With r2SCAN meta-GGA, we obtain for cubic Rh2MgSi (space group No. 225) an incompressibility of 201 GPa.

Calculations on orthorhombic InCuTi (space group No. 63) with r2SCAN meta-GGA yield an incompressibility of 110 GPa.

With r2SCAN meta-GGA, we obtain for sulvanite copper niobium sulfide an incompressibility of 43 GPa.

Calculations on rhombohedral AgSmO2 (space group No. 166) with r2SCAN meta-GGA yield an incompressibility of 111 GPa.

Calculations on tetragonal thallium indium diselenide (space group No. 140) with r²SCAN+rVV10 yield an incompressibility of 32 GPa.

With r2SCAN meta-GGA, we obtain for trigonal AlPrTeO6 (space group No. 163) an incompressibility of 156 GPa.

Calculations on cubic AcTe (space group No. 225) with DFT-LDA yield an incompressibility of 63 GPa.

With r²SCAN+rVV10, we obtain for rhombohedral YSb3Te6 (space group No. 166) an incompressibility of 29 GPa.

With r2SCAN meta-GGA, we obtain for hexagonal Ni3SrB (space group No. 191) an incompressibility of 50 GPa.

Calculations on hexagonal germanium dioxide with r2SCAN meta-GGA yield an incompressibility of 41 GPa. In the lab, GeO2 (P3221) shows a bulk modulus of 30.5 GPa (quartz).

Calculations on Ca4BiBr5 (space group C2/m) with r²SCAN+rVV10 yield an incompressibility of 22 GPa.

Calculations on monoclinic La2O4 (space group No. 12) with r²SCAN+rVV10 yield an incompressibility of 132 GPa.

With r2SCAN meta-GGA, we obtain for thortveitite-type cadmium pyroarsenate an incompressibility of 105 GPa.

With r2SCAN meta-GGA, we obtain for Pd5Sn2 (space group Pnma) an incompressibility of 154 GPa.

Calculations on orthorhombic Hf8Cr8PbAg7S32 (space group No. 42) with r2SCAN meta-GGA yield an incompressibility of 75 GPa.

With r²SCAN+rVV10, we obtain for hexagonal Zr3Sc (space group No. 194) an incompressibility of 87 GPa.

Calculations on L12 Pd3Sn (space group Pm-3m) with DFT-LDA yield an incompressibility of 197 GPa.

Calculations on orthorhombic tungsten(II) chloride (space group No. 64) with r2SCAN meta-GGA yield an incompressibility of 8 GPa.

With r²SCAN+rVV10, we obtain for orthorhombic H5BNCl (space group No. 36) an incompressibility of 15 GPa.

With r2SCAN meta-GGA, we obtain for orthorhombic NiYC2 (space group No. 38) an incompressibility of 166 GPa.

With r2SCAN meta-GGA, we obtain for hexagonal CuDySi (space group No. 194) an incompressibility of 103 GPa.

With r²SCAN+rVV10, we obtain for cubic Nb4Ba3O12 (space group No. 229) an incompressibility of 197 GPa.

With r2SCAN meta-GGA, we obtain for tetragonal PdTh2 (space group No. 140) an incompressibility of 86 GPa.

With r2SCAN meta-GGA, we obtain for rhombohedral IrFe3Sc2 (space group No. 166) an incompressibility of 144 GPa.